Simulation summary

Formula & Space group & Theory & Calculated band gap [eV] \\
\hline
TiGeNOF9 & P212121, orthorhombic & DFT-HSE06 & 5.33 \\
CdGaSbSe & Pmn21 & r2SCAN+rVV10 & 0.56 \\
In6Tl8Se11 & Cm, monoclinic & HSE06+D3 & 1.32 \\
NbTa2Zr6C2N7 & R-3m, rhombohedral & DFT-r2SCAN & 0.00 \\